| formula | symmetry | system | method | result |
|---|---|---|---|---|
| In2AlN3 | No. 156 | biaxially strained by -2% in the (0001) plane | r2SCAN | min. optical phonon freq. at Γ (imag. as negative) 68.82 cm-1; κl,avg (300 K) 65.56 W/mK; basal-plane (⊥ c) lattice thermal conductivity at T = 300 K 74.98 W/mK; lattice thermal conductivity parallel to c (300 K) 46.71 W/mK; average lattice thermal conductivity of the isotopically pure crystal at 300 K 66.05 W/mK |
| ordered HgS0.75Te0.25 | No. 160 | - | LDA | min. optical phonon freq. at Γ (imag. as negative) 15.73 cm-1 |